Compound  Space group  Theory  ΔE_mix vs. P4/mmm LaSb2O4Cl and P4/mmm LaSb2O4Br [meV per atom]
La2Sb4O8BrCl  I4/mmm, #139  hybrid DFT (HSE06)  1.430